Ir(CO) adsorbed on Ir(111) precovered with 5.8 CO per nm² (1.03 nm² cell) was studied in r2SCAN+rVV10//rev-vdW-DF2 (remark: the same calculation in rev-vdW-DF2 missed its lab check on clean surfaces), where its ΔEf [Ir(s), CH₄(g), H₂O(g), H₂(g) reference] equals 2.72 eV and its adsorption energy penalty vs. the clean surface (positive = weaker binding) equals 0.22 eV.

Within rev-vdW-DF2, the band of the N-H stretch of weakly hydrogen-bonded NH2 bonded to Al and N (one mode per cell) at the reacting site after the step N2H4(g) → N2H3* + H* (at two bonded surface atoms (bare Al and bare N)) on clean AlN(10-10) (simulation cell of 1.2 nm²) (remark: not checked against measurements; the product may have lower forms) is found to have an infrared intensity I⊥ (per cell, field perpendicular to the surface plane) of 13 km/mol.

the gas-phase reaction BaH2 → BaH + H was studied in a collision-limit estimate on CCSD(T)//PBE0-D3(BJ) (remark: not checked against measurements), where its maximum possible log10 k∞ at 200 °C, k∞ in s⁻¹ equals -10.7, its maximum possible log10 k∞ at 300 °C, k∞ in s⁻¹ equals -6.1 and its maximum possible log10 k∞ at 400 °C, k∞ in s⁻¹ equals -2.9.

The reaction O-H* + MoCl5 → O-MoCl4* + HCl at a full inhibitor layer of acetic acid (bound by AcOH + OH* → C2H3O2* + H2O; 5.4 per nm²) on amorphous Al₂O₃ film surface with an areal OH density of 7.2/nm² (1.11 nm² slab cell, gas phase at 10 Pa) was studied in transition-state theory on HSE06-D3(BJ)//r2SCAN+rVV10 (remark: not checked against measurements; a higher saddle may lie on the way; a surface atom is drawn up, over an unknown barrier; an unconfirmed saddle; one patch of a glass that a learned potential made; other bonds change too; the reference layer relaxed to a lower form; the slab has a lower form; with estimated vibrations), where its Arrhenius activation energy of the reaction from the adsorbed state at 400 °C equals 2.82 eV, its common logarithm of the forward reaction rate coefficient (per second, from the adsorbed state) at 400 °C equals -7.9 and its log10 of the reactive sticking probability at 400 °C equals -18.9.